DFT results

## Ru2Co5Ni (I4/mmm, tetragonal)
PET-OMat-S (machine-learned potential) results
VRH shear modulus G: 104.4 GPa
Hill Young's modulus EH: 253.1 GPa
elastic stiffness constant C11: 324.1 GPa
elastic stiffness constant C12: 13.45 GPa
elastic stiffness constant C13: 107.6 GPa
elastic stiffness constant C33: 215.7 GPa

## filled β-cristobalite-type CsTaN2
optB88-vdW results
me*: 0.37 m_0

## NbMoSe4 (R3m, rhombohedral), at a pressure of 2 GPa
BEEF-vdW results
computed E_gap: 0.0 eV

## Os4IrCoSi2 (P-4m2)
PET-OMat-S (machine-learned potential) results
cell volume per atom: 13 Å³/atom

## K3Rb3H4Br2 (C2)
HSE06 results
cell volume per atom: 31 Å³/atom

## Pd3Co2In2 (C2/m, monoclinic), ε_biax = +3% in the (100) plane, all other strains zero
r²SCAN results
magnetic moment per atom: 0.6 Bohr magnetons per atom

## MnCdAl2 (I4/mmm, tetragonal), constrained to the MnGaAl2 lattice
LDA results
DOS within ~0.2 eV of EF: 0.278 states/eV per atom
average Fermi velocity: 3.136 10⁵ m/s
near-EF spin polarization: 37.60 %
largest local spin magnetic moment μ_spin: 1.133 μ_B
E_MAE (easy axis > 0): 0.015 meV atom⁻¹
Ku: 0.183 MJ/m³

## Ni5Cu2Sn (I4/mmm)
HSE06 results
ΔHf: 0.0 eV per atom

## YNi7Al4 (Pm, monoclinic)
HSE06 results
DOS within ~0.4 eV of EF: 0.299 states/eV per atom

## Ba2Sc2S5 (Ima2, orthorhombic)
HSE06 results
computed E_gap: 2.5 eV

## YZr2Ge4 (Immm)
PET-OMAD-S (machine-learned potential) results
lowest optical-branch frequency at the BZ center (negative for an imaginary mode): 63.03 cm^-1

## HfTaSe4 (P-3m1, trigonal)
v2-sregTM results
DOS within ~0.2 eV of EF: 0.407 states/eV per atom